First-principles data

[hybrid DFT (HSE06)] Bi8Al2CrSi9O36 (P1): computed band gap = 1.47 eV
[DD-r2SCANH with spin-orbit coupling] BiAlWO6 (P3): computed band gap = 3.57 eV
[hybrid DFT (HSE06)] NaBaSb (P-62m): computed band gap = 1.37 eV
[hybrid DFT (HSE06)] lithium nickel vanadate (LiNiVO4) (P4122): computed band gap = 3.96 eV
[hybrid DFT (HSE06)] Sr5Ta6O20 (P-1): computed band gap = 4.38 eV
[hybrid DFT (HSE06)] cubic lead(II) zirconate (Pm-3m): computed band gap = 3.48 eV
[r2SCAN+rVV10] GeSi8 (P21/m): computed band gap = 0.87 eV
[hybrid DFT (HSE06)] CaBe11Se12 (P-31m): computed band gap = 0.98 eV
[DFT (r2SCAN)] Nd2CdTe4 (Fd-3m) (remark: 4f levels left out): computed band gap = 0.24 eV
[TASK] Ba2Ta2O7 (Fd-3m): computed band gap = 1.78 eV
[hybrid DFT (HSE06)] Cd4(SH)S3Br (P21/m): computed band gap = 2.57 eV
[G0W0 with spin-orbit coupling] Sn2TeI2 (P21/m): computed band gap = 1.56 eV
[HSE06+D3] BaAg2Te2 (Pnma): computed band gap = 1.54 eV
[hybrid DFT (HSE06)] sodium hexafluoroscandate (Na3ScF6) (Ia-3): computed band gap = 8.99 eV
[hybrid DFT (HSE06)] magnesium aluminium oxide (MgAl2O4) (P213): computed band gap = 6.76 eV
[DD-r2SCANH with spin-orbit coupling] Mg2P7Br (P-31m): computed band gap = 3.94 eV